{"formula": "3R-copper aluminum oxide", "xc": "HSE06", "formation enthalpy [eV atom⁻¹]": -2.19}
{"formula": "NiPbBi2", "sg": "Pnma", "xc": "PBEsol", "formation enthalpy [eV atom⁻¹]": -0.08}
{"formula": "La24V7BO48", "sg": "Pm", "xc": "HSE06", "formation enthalpy [eV atom⁻¹]": -3.33}
{"formula": "In7GaAl8As16", "sg": "P-4", "xc": "r2SCAN", "formation enthalpy [eV atom⁻¹]": -0.51}
{"formula": "Sr9O8S", "sg": "P-3m1", "xc": "r2SCAN", "formation enthalpy [eV atom⁻¹]": -2.87}
{"formula": "MgAl2O4", "sg": "Imma", "experiment": "MgAl2O4 (Fd-3m): formation enthalpy = -2310.4 kJ/mol (298 K)", "xc": "r2SCAN+U", "formation enthalpy [eV atom⁻¹]": -3.30}
{"formula": "Ni3Se4S2", "sg": "Pnnm", "xc": "r2SCAN", "formation enthalpy [eV atom⁻¹]": -0.33}
{"formula": "Mg6Nb5O17(PO4)", "sg": "P1", "xc": "r2SCANh", "formation enthalpy [eV atom⁻¹]": -2.92}
{"formula": "Ba2LuSi2O2Se4F3", "sg": "P4/mmm", "xc": "r2SCAN", "formation enthalpy [eV atom⁻¹]": -2.52}
{"formula": "beryllium fluoride", "sg": "I4/mcm", "experiment": "BeF2 (phase not stated): formation enthalpy = -1027 kJ/mol, or -3.548 eV/atom (298 K)", "xc": "r2SCAN+rVV10", "formation enthalpy [eV atom⁻¹]": -3.33}
{"formula": "BiScS2", "sg": "C2/c", "xc": "r2SCAN+rVV10", "formation enthalpy [eV atom⁻¹]": -1.44}
{"formula": "Sr3Ge2As4", "sg": "P-1", "xc": "PBEsol", "formation enthalpy [eV atom⁻¹]": -0.79}
{"formula": "NiHf3S6", "sg": "I4_1/amd", "xc": "r2SCAN", "formation enthalpy [eV atom⁻¹]": -1.57}
{"formula": "Ta2CP", "sg": "P63/mmc", "xc": "r2SCAN", "formation enthalpy [eV atom⁻¹]": -0.83}
{"formula": "indium disilicate", "sg": "P2_1/c", "xc": "r2SCANh", "formation enthalpy [eV atom⁻¹]": -2.53}
{"formula": "K5Mn2O8(O2)2", "sg": "P-1", "xc": "r2SCAN", "formation enthalpy [eV atom⁻¹]": -1.48}
{"formula": "HfPd5Pb2", "sg": "I4/mmm", "xc": "r2SCAN", "formation enthalpy [eV atom⁻¹]": -0.42}
{"formula": "HfPdAuIn", "sg": "F-43m", "xc": "r2SCAN", "formation enthalpy [eV atom⁻¹]": -0.59}
{"formula": "GdGe39AsTe7Se32", "sg": "P1", "xc": "r2SCAN", "formation enthalpy [eV atom⁻¹]": -0.18}
{"formula": "Bi6Zr5Se16", "sg": "C2/m", "xc": "rev-vdW-DF2", "formation enthalpy [eV atom⁻¹]": -0.85}
{"formula": "CdAl2SiP4", "sg": "Pc", "xc": "r2SCAN+rVV10", "formation enthalpy [eV atom⁻¹]": -0.48}
{"formula": "Ca15Sn16OsO48", "sg": "R3", "xc": "B3LYP", "formation enthalpy [eV atom⁻¹]": -2.28}
{"formula": "NaSn2Sb2", "sg": "R-3m", "xc": "r2SCAN+rVV10", "formation enthalpy [eV atom⁻¹]": -0.20}
{"formula": "NaLi5LaSb3", "sg": "R3m", "xc": "r2SCAN+rVV10", "formation enthalpy [eV atom⁻¹]": -0.89}
{"formula": "MgZnSn2Sb4", "sg": "I-42m", "xc": "r2SCAN+rVV10", "formation enthalpy [eV atom⁻¹]": -0.12}
{"formula": "Ti12Co14Al33", "sg": "R-3m", "xc": "r2SCAN", "formation enthalpy [eV atom⁻¹]": -0.51}
{"formula": "BaPb2F6", "sg": "I4/mmm", "xc": "r2SCAN+U", "formation enthalpy [eV atom⁻¹]": -3.11}
{"formula": "Bi2In3O4F7", "sg": "Aem2", "xc": "r2SCAN+rVV10", "formation enthalpy [eV atom⁻¹]": -2.32}
{"formula": "GaTh2SiSe2", "sg": "Immm", "xc": "r2SCAN", "formation enthalpy [eV atom⁻¹]": -1.31}
{"formula": "Hg3Te2Cl2", "sg": "I2_13", "xc": "r2SCAN+rVV10", "formation enthalpy [eV atom⁻¹]": -0.55}
{"formula": "Cs2Ba4CuZn4Si29", "sg": "I-4", "xc": "r2SCAN", "formation enthalpy [eV atom⁻¹]": -0.19}
{"formula": "Pb4O7", "sg": "R-3", "xc": "HSE06", "formation enthalpy [eV atom⁻¹]": -0.75}